C2TiV (R-3m, #166), (10-10) surface, 4.3 Å thick layer by DFT (PBE) → mean distance to the nearest neighbour 1.962 Å, distance between the film's outermost nuclei 3.618 Å, shortest distance between two atoms 1.873 Å
CrPdSb2, slab cut parallel to the (10-10) plane, thickness of about 7 Å, with substitution of the outermost Sb by Si by DFT (PBEsol) → mean distance to the nearest neighbour 2.515 Å, height between the outermost atoms 4.434 Å, distance from a replaced site to the nearest atom of the rest of the film 2.426 Å
CIn2S (R3m, #160), (11-20) surface, 7.6 Å thick layer by DFT (PBEsol) → mean distance to the nearest neighbour 2.234 Å, distance between the film's outermost nuclei 6.020 Å, shortest distance between two atoms 2.104 Å
C40 CrSi2, (0001) surface, 10.6 Å thick layer by DFT (PBE) (remark: doubtful) → mean distance to the nearest neighbour 2.407 Å, distance between the film's outermost nuclei 8.584 Å, shortest distance between two atoms 2.339 Å
corundum-type In2O3 (R-3c), (10-11) surface, 6.9 Å film by DFT (PBE) → mean distance to the nearest neighbour 2.128 Å, distance between the film's outermost nuclei 4.763 Å, shortest distance between two atoms 2.079 Å
NaInTe2 (I4/mcm), (101) surface, 10.8 Å film by DFT (PBEsol) → mean distance to the nearest neighbour 2.891 Å, distance between the film's outermost nuclei 9.092 Å, shortest distance between two atoms 2.641 Å
ordered In0.75Ga0.25Se (Pm, #6), two-dimensional crystal, 2-layer slab by PBE+D3(BJ) → mean distance to the nearest neighbour 2.588 Å, height between the outermost atoms 13.60 Å, mean spacing of the layers 8.238 Å
PtPd (C2/m), (100) surface, 9.1 Å film by DFT (PBE) → mean distance to the nearest neighbour 2.764 Å, distance between the film's outermost nuclei 6.914 Å, shortest distance between two atoms 2.753 Å
FeCoB (Ima2), (010) surface, 10.1 Å film by DFT (PBE) → mean distance to the nearest neighbour 2.045 Å, distance between the film's outermost nuclei 9.089 Å, shortest distance between two atoms 1.808 Å
HfSSe (R3m), sheet, 1 layer by PBE+D3(BJ) → mean distance to the nearest neighbour 2.601 Å, height between the outermost atoms 3.246 Å, lattice constant a 3.571 Å
Al3NiPt (P3m1, #156), (11-20) surface, 4.2 Å thick layer by DFT (PBE) → mean distance to the nearest neighbour 2.487 Å, distance between the film's outermost nuclei 2.147 Å, shortest distance between two atoms 2.469 Å
CuSnS2 (P4mm), sheet, 1 layer by rev-vdW-DF2 → mean distance to the nearest neighbour 2.410 Å, height between the outermost atoms 1.875 Å, lattice constant a 4.550 Å